Simulation summary

compound  case  method  remark  electric displacement at the centre of the film [μC/cm²]
(001)-oriented tetragonal P4mm BaTiO3 sandwiched between a SrO-terminated SrRuO3(001) bottom electrode and a SrO-terminated SrMoO3(001) top electrode, electrodes shorted  17 cation planes thick, ending in TiO2, cubic perovskite SrRuO3 and cubic perovskite SrMoO3 strained to fit the film, abrupt single-domain model, polarized away from the top interface, reached by spontaneous reversal from the opposite polarity  r2SCAN+rVV10  not checked against measurements; sensitive to the k-mesh; sensitive to spin; a band edge is near the Fermi level in r2SCAN+rVV10, so carriers may spill into the film  31.6